[vdW-DF] CaIr2GaSi, (100)-oriented film, about 8 Å thick (on the ordered crystal's own axes): electronic density of states near the Fermi level (within about 0.2 eV) = 0.429 states/eV per atom
[rev-vdW-DF2] monoclinic TiPtSe3Te [Cm, monoclinic]: electronic density of states near the Fermi level (within about 0.4 eV) = 0.511 states/eV per atom
[r2SCAN+D3(BJ)-ATM] monoclinic La5Ir2Zn5 [C2/m, monoclinic], (100) face, 5.7 Å film: vacuum work function = 2.6 eV
[r²SCAN] In2SSeTe, sheet (remark: doubtful): vacuum work function = 5.3 eV
[HISS] trigonal NaLi2LaP2 [P-3m1, trigonal], (10-10) face, 11.1 Å film: valence band maximum below the vacuum level = 4.4 eV
[MS0] tetragonal Ba2VO4 [I4/mmm, tetragonal], (001) face, 19.9 Å film: largest local spin magnetic moment μ_spin = 0.982 μB
[HISS] CsInBr3 [Fm-3m], (110) surface, 8.0 Å film: calculated band gap Eg = 2.9 eV
[r2SCAN+D3(BJ)] trigonal YSb4Te7 [P-3m1, trigonal], Pb replacing Sb (PbSb) (3-fold site), 1 in 12: substitution energy E_sub = -1.6 eV
[r²SCAN] hexagonal Nb4InC2P [P-6m2, hexagonal], As replacing P (AsP), 1 in 4: electronic density of states near the Fermi level (within about 0.4 eV) = 0.397 states/eV per atom
[rev-vdW-DF2] tetragonal YRh5SnP2 [P4/mmm, tetragonal], Ga replacing Sn (GaSn), 1 in 4 (remark: doubtful: it includes the strain energy of another functional's geometry): substitution energy E_sub = -0.4 eV
[PET-OMAD-S (machine-learned potential)] rhombohedral SnGe4SSe4 [R3m, rhombohedral]: formation energy from the elements = -0.3 eV atom⁻¹
[HSE06+D3(BJ)] monoclinic Ni2CuTe4S2 [Cm, monoclinic]: electronic density of states near the Fermi level (within about 0.4 eV) = 0.395 states/eV per atom
[PBEsol] tetragonal Ba3Ta2O7 [I4/mmm, tetragonal], Nb replacing Ta (NbTa), 1 in 4: electronic density of states near the Fermi level (within about 0.4 eV) = 0.245 states/eV per atom
[r2SCAN+D3(BJ)] triclinic Ti2Sn3S6Se4 [P-1, triclinic], N replacing S (NS) (next to 1 Ti), 1 in 12: cell length a = 3.586 angstrom, length of lattice vector b = 7.023 angstrom, cell parameter along the c axis = 14.03 angstrom, avg. dopant–NN distance = 1.813 angstrom, ΔV/V (per-atom volumes) = -1.333 %
[HSE06] beta-Al2TiO5 [Cmcm], Ru substituting for Al, 1 in 12: substitution energy E_sub = 6.3 eV
[r²SCAN] tetragonal Mg2Sc3Hf [P4/mmm, tetragonal], In replacing Mg (InMg), 1 in 8: substitution energy E_sub = -1.2 eV